substitutional Si on W sites at the WSi₂(110)/TiN(111) interface (tetragonal WSi₂, Ti-terminated TiN), antisite on the most compressed W site, 1 antisite per 0.71 nm², 4:9 surface-cell match, 0.2° rotation, TiN strained 1.2% and 0.4% | DFT-r2SCAN (remark: not checked against measurements; an idealized interface, with no sites tried inside the TiN) | segregation energy E_seg (zero: solute substituting in bulk WSi₂, negative: bound): -0.62 eV